Calculated properties

formula, space group, system, method, remark, top zone-centre optical mode [cm⁻¹]
ScNiGa, P-62m, -, PET-OMat-S (machine-learned potential), without LO-TO splitting, 248
C2H2N6O4, P21/c, at 3 GPa, rVV10, without LO-TO splitting, 3120
Ba2SbTaO6, R-3, at 6 GPa, rev-vdW-DF2, without LO-TO splitting, 779
VSiC2, P3m1, -, MACE-MPA-0 (machine-learned potential), without LO-TO splitting, 717
MgTi3Fe8, R3m, -, EAM (force field), without LO-TO splitting, 401
SnF4, C2/c, at 4 GPa, PET-OMat-S+D3(BJ) (machine-learned potential), without LO-TO splitting, 521
W3Co2Al3, P-62m, -, HSE06, without LO-TO splitting, 357
Pb3In2O6, I4/mmm, -, PBEsol, without LO-TO splitting, 586